First-principles data

Cu(Me-amd) + O → Cu(CH3NC(CH2)NCH3) + OH in the gas phase, Me-amd: N,N'-dimethylacetamidinate by PBE0-D3(BJ)//ωB97X-D3(BJ) (remark: the same calculation in ωB97M-V missed its lab check on transition metals' reaction enthalpies) => enthalpy of reaction at 298 K -34.1 kJ/mol
the gas-phase oxygen transfer CuI + N2O → CuOI + N2 by ωB97M-V//ωB97X-D3(BJ) (remark: this method missed its lab check on transition metals' reaction enthalpies) => enthalpy of reaction at 298 K -5.3 kJ/mol, reaction Gibbs energy ΔrG at 100 °C and 1 bar -10.6 kJ/mol, reaction Gibbs energy ΔrG at 200 °C and 1 bar -11.8 kJ/mol, reaction Gibbs energy ΔrG at 300 °C and 1 bar -13.2 kJ/mol, reaction Gibbs energy ΔrG at 400 °C and 1 bar -14.5 kJ/mol